{"formula": "AuSn", "sg": "No. 194", "case": "cleavage fracture on (0001) planes, NiAs-type structure, cut between atomic planes 1.40 Å apart, with Sn outermost on one side and Au on the other", "xc": "DFT (r2SCAN)", "remark": "not checked against measurements", "rigid W_sep (both faces together, unrelaxed) [J m-2]": 1.993, "σ_max of the rigid traction–separation curve [GPa]": 11.8, "opening δ at σ_max [angstrom]": 0.6, "rigid W_sep per broken bond [eV]": 0.51}
{"formula": "hydroxylated hexagonal La2O3(0001) surface at a coverage of 10.0 OH nm⁻²", "case": "F atom (bonded to La of the surface; accepting 3 H bonds from O) of reacted HF (split into F (on La) and H (on O)), coverage 0.83 per nm²", "xc": "PBEsol ΔSCF on r2SCAN+rVV10 geometries", "remark": "not checked against measurements; one of several forms of this termination; the surface is metastable, as it has a lower form; other products may be lower; a little less sure, as it converged slowly", "F 1s XPS chemical shift referenced to the F atom bonded to H in the free HF molecule [eV]": -6.99}
{"formula": "fcc Rh Σ11 (113)[1-10] symmetric tilt grain boundary containing Zr solute", "case": "one solute atom per 0.84 nm²", "xc": "DFT (r2SCAN)", "remark": "only its sign was checked against measurements", "Rice-Wang change in work of separation per solute atom, solute at its most stable site on either fracture surface (negative if embrittling) [eV]": -0.23, "solute-induced change in work of separation, with the solute at its most stable site on either fracture surface [J m-2]": -0.04}
{"formula": "wurtzite ZnO", "sg": "No. 186", "case": "(Li_i + Li_Zn) complex, charge 0, Cs symmetry, local vibrational mode: the 6th highest of 8, in a phonon gap", "xc": "DFT (r2SCAN)", "remark": "the structure may be metastable in r2SCAN", "fraction of the mode's kinetic energy on an O atom 1.95 Å from the defect's Li (smaller fraction of 2 such atoms)": 0.05, "mode KE fraction on one Zn (2.56 Å from defect Li)": 0.03}
{"formula": "P21/c monoclinic phase of HfO2 with Mg dopants on 6.25% of cation sites and Mo co-dopants on 6.25%", "case": "stress-free, one quasi-random Hf28Mg2Mo2O64 cell", "xc": "r2SCAN+rVV10", "average Bader charge per Mg atom [e]": 1.77, "average Bader charge per Hf atom [e]": 2.72, "average Bader charge per Mo atom [e]": 2.86, "average Bader charge per O atom [e]": -1.33}
{"formula": "SiHCl3 on Co/Si-terminated CoSi(100) with 20.5 preadsorbed Co atoms/nm²", "case": "1.17 nm² cell", "xc": "optB88-vdW//rev-vdW-DF2", "remark": "the same calculation in rev-vdW-DF2 missed its lab check on clean surfaces; it may split as it lands", "chemisorption or physisorption energy (negative if bound) [eV]": -0.73}
{"formula": "rutile TiO2 with 1 Ti replaced by Mg and 2 by Sb in a supercell of 16 formula units", "case": "lowest arrangement found, stress-free, space group P1, the ideal rutile cell's axes a ≤ b", "xc": "DFT-PBEsol", "remark": "the same calculation in r2SCAN+rVV10 missed its lab check; the rutile cell can't hold a distortion that may lower it; functionals disagree on whether it's polar; the cell is polar, so this may be a frozen ferroelectric's response; undoped rutile TiO2 comes out much too soft", "soft-mode frequency along the a axis [cm-1]": 76, "soft-mode wavenumber along b [cm-1]": 76, "c-axis soft-mode frequency [cm-1]": 46, "relative weight of the soft mode in the phonon part of the permittivity (E ∥ a)": 0.17, "fractional soft-mode contribution to ε_ion along b": 0.22, "c-axis soft-mode contribution normalized to the c-axis ionic dielectric constant": 0.81}
{"formula": "RhSi", "sg": "No. 62", "case": "suspended 0.79 nm diameter [100]-oriented nanowire, 20 atoms per repeat, as Rh10Si10, 300 K, current along the wire", "xc": "DFT (r2SCAN)", "remark": "not checked against measurements; partly reconstructed from the ideal cut; another spin state competes", "ballistic quantum conductance at ΔEF = -0.2 eV [G₀]": 1.89, "ballistic quantum conductance at ΔEF = -0.1 eV [G₀]": 1.51, "ballistic quantum conductance at ΔEF = +0.1 eV [G₀]": 1.28, "ballistic quantum conductance at ΔEF = +0.2 eV [G₀]": 2.26}
{"formula": "zinc blende Ge0.5Si0.5", "case": "N_i defect, ordered model, charge +1, no free-carrier scattering", "xc": "PBEsol (partly with r2SCAN force constants) + T-matrix and Boltzmann transport", "remark": "the same calculation in r2SCAN missed its lab check on dopants that give free carriers; rough, as its electronic state depends on the k-points; the real, disordered material conducts heat much less well; rough, as an atom is too loosely held to be harmonic; the force constants are rough", "phononic thermal conductivity at 300 K with 1 × 10¹⁷ defects per cubic centimeter [W/m-K]": 108, "κ_lat(300 K) at a defect concentration of 1×10¹⁸ cm⁻³ [W/m-K]": 102, "lattice thermal conductivity at 300 K for a defect concentration of 1 × 10¹⁹ cm⁻³ [W/m-K]": 77.9, "lattice thermal conductivity (LTC) with 1 × 10^20 defects/cm^3 at T = 300 K [W/m-K]": 35.2, "300 K lattice thermal conductivity at a defect density of 1E21 cm-3 [W/m-K]": 11.9}
{"formula": "reaction SiFCH3* → CH3* + SiF* on Si/Ti-terminated C54-TiSi2(131) (axes a < b < c)", "xc": "harmonic transition-state theory on rev-vdW-DF2", "remark": "this method missed its lab check on barriers; a reactant or product has no intact minimum", "log₁₀(k_−1/s⁻¹), reverse step, per site with θ = 1 for each reacting adsorbate, T = 300 °C": 9.0}
{"formula": "amorphous HfO2 on amorphous InGaZn4O7", "case": "O atom (bonded to 3 Hf at 2.04 to 2.21 Å; 1.8 Å into the amorphous HfO2 from the interface) in a stack", "xc": "r2SCAN ΔSCF on HSE06 geometries", "remark": "atoms' shifts narrowly missed their lab check; one small model of the interface", "O 1s core-level shift with respect to the mean binding energy in the a-HfO2 interior [eV]": 0.08}
{"formula": "a shorted capacitor of wurtzite Al0.86B0.14N (0001) between N-ended MoN(0001) electrodes", "case": "8 cation planes thick, ordered alloy with zigzag chains of the rarer cation, NiAs-type MoN strained to fit the film, abrupt single-domain model, at the interface that the polarization points toward", "xc": "r2SCAN+rVV10", "remark": "not checked against measurements; the electrode is strained by up to 6.4%; an electrode reconstructed", "height of the first electrode layer above the film's outermost cations [angstrom]": 1.73, "intralayer buckling of the electrode's 1st layer [angstrom]": 0.11, "net charge of the nearer electrode half by Bader partitioning, normalised to interface area [e/nm²]": -8.44, "Bader atomic charge averaged over the film's outermost N atoms [e]": -2.22, "largest outward offset of the film's N from its terminal cation layer [angstrom]": 0.26}
{"formula": "wurtzite AlN", "sg": "P63mc", "case": "Si on Al's site next to Ti on Al's site, charge +1, spin 1/2, about C1 symmetry, nucleus: Al with 4 N at 1.87 to 1.95 Å, 3.17 Å from the atom with the most spin", "xc": "hybrid DFT (HSE06)", "remark": "the sign means little, as η is near 1", "²⁷Al quadrupolar coupling constant [MHz]": 4.20, "asymmetry parameter η": 0.95}
{"formula": "amorphous In-Ga-Zn-O (In:Ga:Zn = 1:3:2)", "case": "Ga atom (bonded to 4 O at 1.82 to 1.86 Å), defect-free, quenched sample 6", "xc": "HSE06 on r2SCAN geometries", "remark": "such values missed their lab check; a learned potential made the glass", "quadrupole interaction constant C_Q of the ⁷¹Ga nucleus [MHz]": 23.7}
{"formula": "Cu2Al3", "sg": "No. 164", "case": "free-standing (10-10) nanofilm (thickness 0.43 nm), 4 atomic layers, both faces Al-terminated", "xc": "PBEsol on rescaled r2SCAN geometries", "remark": "not checked against measurements", "formation energy per atom relative to the bulk compound at 0 K (chemical potential of excess atoms taken from aluminum metal) [eV atom⁻¹]": 0.580, "E_excess/A_nominal at 0 K (surplus atoms vs. metallic Al) [J m-2]": 1.36}
{"formula": "gaseous SiF2(OtBu)", "case": "name: (tert-butoxo)difluorosilicon", "xc": "G0W0@ωB97X-D3(BJ)//ωB97X-D3(BJ)", "remark": "not checked against measurements", "binding energy of the occupied level numbered 25 from the HOMO, degenerate sets counted once [eV]": 31.6, "binding energy of the occupied level numbered 26 from the HOMO, degenerate sets counted once [eV]": 37.1, "binding energy of the occupied level numbered 27 from the HOMO, degenerate sets counted once [eV]": 37.6}
{"formula": "Ir(cyclo[CCHCHCHCH])(CO)2 adsorbed on Ir(100)", "xc": "rev-vdW-DF2", "remark": "this method missed its lab check; an adsorbate's ring lies on the surface, and has nearly left its metal", "formation energy relative to Ir(s), CH4(g), H2O(g) and H2(g) [eV]": 5.69}
{"formula": "non-crystalline Ga-Zn oxide of metal composition Ga:Zn = 1:2", "case": "O atom (bonded to 4 Zn; 3.19 Å from the defect) at an O vacancy (charge 0; the missing O was bonded to 1 Ga and 2 Zn; nearest metals Zn at 1.3 Å, Ga at 1.6 Å, Zn at 2.2 Å, Zn at 3.4 Å and Ga at 3.4 Å)", "xc": "DFT (r2SCAN)", "remark": "not checked against measurements; a learned potential made the glass; with the core hole its sign may differ", "initial-state contribution to the O 1s binding energy shift from the average over O atoms in the defect-free film [eV]": 0.70, "initial-state ΔBE(O 1s) vs. the same atom without the defect [eV]": 0.35}
{"formula": "bare Al(111)", "case": "surface Al atom (bonded to 7 Al, and to Cl of the adsorbate; 0.3 Å above the adsorbate-free surface's top heavy atom; one of 2 alike) beside intact adsorbed Si2Cl6, coverage 0.91 per nm²", "xc": "PBEsol ΔSCF on r2SCAN+rVV10 geometries", "remark": "its lab check passed, but had no case like this; partly dissociated, with a bond stretched by over 18%; at best metastable, as a reacted form is lower", "Al 2p3/2 BE (vs. EF, one-point calibration to experiment) [eV]": 73.09, "Al 2p3/2 binding energy shift relative to the substrate peak [eV]": 0.45}
{"formula": "gas-phase ligand exchange NbH3Cp2 + Zn(C2H5)2 → NbH2(C2H5)Cp2 + ZnH(C2H5)", "xc": "transition-state theory with Eckart tunneling on r2SCAN-D4//ωB97X-D3(BJ)", "remark": "not checked against measurements", "log10(k∞/cm³ molecule⁻¹ s⁻¹) at 100 °C": -31.8, "log10(k∞/cm³ molecule⁻¹ s⁻¹) at 200 °C": -28.3, "log10(k∞/cm³ molecule⁻¹ s⁻¹) at 300 °C": -26.1, "log10(k∞/cm³ molecule⁻¹ s⁻¹) at 400 °C": -24.4}
{"formula": "gas-phase dissociative electron attachment e⁻ + Cu(allyl)2 → Cu(allyl)⁻ + allyl", "xc": "B2GP-PLYP-D3(BJ)//ωB97X-D3(BJ)", "remark": "not checked against measurements", "thermochemical threshold at 0 K [eV]": 0.85}
{"formula": "amorphous Al2O3 with 7.2 OH per nm²", "case": "N atom (bonded to 2 C and Ta, and to Al of the surface) of intact adsorbed Ta(NMe2)5, coverage 0.45 per nm²", "xc": "r2SCAN+rVV10", "remark": "one small patch, and a learned potential made the glass; the surface is metastable, as it has a lower form; partly dissociated, with a bond stretched by over 18%; at best metastable, as a reacted form is lower; a bond of the surface opens", "shortest N-C bond distance [angstrom]": 1.47, "N-C bond length (max) [angstrom]": 1.48, "r(N-Ta) [angstrom]": 2.37, "adsorbate–surface N–Al bond length [angstrom]": 1.99, "height above the topmost non-hydrogen atom of the adsorbate-free surface [angstrom]": 0.9}
{"formula": "Co(acac)2 adsorbed on Si-terminated CoSi2(111) precovered with 2.7 acac per nm²", "case": "1.49 nm² cell, acac: acetylacetonate", "xc": "rev-vdW-DF2", "remark": "this method missed its lab check on clean surfaces; an adsorbed state may be short-lived; the search may have missed a lower arrangement of the layer", "chemisorption or physisorption energy (negative if bound) [eV]": -0.92}
{"formula": "non-crystalline In-Ga oxide of metal composition In:Ga = 2:1", "case": "O atom (bonded to 3 In and 1 Ga; to 2 In and 1 Ga without the defect; 3.56 Å from the defect) at interstitial H (charge -1; as a hydroxyl; nearest metals Ga at 2.5 Å, In at 2.7 Å, In at 2.8 Å, In at 3.0 Å and In at 3.1 Å)", "xc": "LAK on r2SCAN geometries", "remark": "such values missed their lab check; a learned potential made the glass; it may ionize in a larger cell; metals trap two of the electrons, and in HSE06 such forms are almost never as stable as charge +1; includes a lasting rearrangement of the glass", "¹⁷O QCC (C_Q) [MHz]": 2.89}
{"formula": "diamond cubic Si", "case": "(Ni_i + Zn_Si) complex, charge -1, spin 1/2, about Cs symmetry, nucleus: Si with 4 Si at 2.33 to 2.36 Å, 4.52 Å from the atom with the most spin, mean of 2 alike", "xc": "DD-PBE0 on HSE06 geometries", "remark": "the isotropic part lacks core polarization", "²⁹Si isotropic hf coupling (Axx + Ayy + Azz)/3 [MHz]": -25.4, "²⁹Si dipolar hyperfine coupling T (A∥ = a_iso + 2T) [MHz]": -3.70}
{"formula": "clean Ru(0001)", "case": "surface Ru atom (bonded to 9 Ru, and to 2 C and Mo of the adsorbate; 0.1 Å above the adsorbate-free surface's top heavy atom) beside intact adsorbed Mo(C6H6)2, coverage 0.99 per nm²", "xc": "PBEsol ΔSCF on r2SCAN+rVV10 geometries", "remark": "its lab check passed, but had no case like this; partly dissociated, with a bond stretched by over 18%; at best metastable, as a reacted form is lower", "Ru 3d5/2 BE (vs. EF, one-point calibration to experiment) [eV]": 279.80, "Ru 3d5/2 binding energy shift relative to the substrate peak [eV]": -0.19}
{"formula": "substitutional In on the Si sublattice with added H, close to the interface of SiO2 on Si(001) (model 3)", "case": "3.4 Å into the Si from interface 1", "xc": "hybrid DFT (HSE06)", "remark": "one site in one model; not checked against measurements", "defect binding energy (positive if binding is favorable) relative to H_i placed 8.3 Å inside the Si, with the Fermi energy at the VBM of Si [eV]": 1.13, "E_bind w.r.t. interstitial H lying 8.3 Å into the Si (mid-gap Fermi energy in Si, positive for exothermic binding) [eV]": 1.23, "binding energy relative to interstitial H at a depth of 8.3 Å in the Si (positive if bound) with the Fermi level at the Si conduction band minimum [eV]": 0.49}
{"formula": "oxidation of the Si–Ge bond in the SiGe cluster model Si(OH)3-Ge(SiH3)3 by H2O2 in aqueous solution", "case": "3 further explicit waters, etchant at 1 mol/L, multistep oxidation", "xc": "PBE0-D3(BJ)/SMD//B3LYP-D4", "remark": "this method missed its lab check; the change with temperature is unreliable; ωB97M-V's barriers for Ge and SiGe are far above those from measured etch rates", "log10 of the pseudo-first-order Eyring rate constant per bond in s⁻¹ at 80 °C and 1 mol/L etchant": 0.9}
{"formula": "ordered In0.75Al0.25As", "sg": "No. 215", "case": "Mn_Al defect, an ordered alloy", "xc": "hybrid DFT (HSE06)", "remark": "a further charge may be stable; this method missed its lab check", "highest stable charge state [e]": 0.00, "lowest stable defect charge state [e]": -1}
{"formula": "Zr in place of one Ta atom 3.3 Å below the Si-terminated TaSi2(10-12) surface", "xc": "rev-vdW-DF2", "vertical position of Zr above the clean surface's outermost atoms [angstrom]": -3.15, "Zr displacement from the ideal lattice site [angstrom]": 0.15, "Zr–Si nearest-neighbour distance [angstrom]": 2.66, "Zr–Ta nearest-neighbour distance [angstrom]": 3.17, "q_Bader(Zr) [e]": 1.23, "maximal displacement magnitude among host atoms [angstrom]": 0.66}
{"formula": "CaMgSi2O6 glass", "case": "reaction Ca-O + HF → Ca-F + H-O of one molecule with one Ca-O bond, lowest found in a search over such bonds", "xc": "rev-vdW-DF2 on r2SCAN+rVV10 geometries", "remark": "the same calculation in r2SCAN+rVV10 missed its lab check on reaction energies; a learned potential made the glass; the search is unsure in glasses with a metal", "ΔE_rxn (vs. free molecule + empty glass, negative = favourable) [eV]": -1.57}
{"formula": "galena (PbS)", "case": "Be_Pb defect", "xc": "DD-RSH-CAM", "d_min(Be–S), q = 0 [angstrom]": 2.03, "off-centre displacement of the Be atom at charge 0 [angstrom]": 1.26}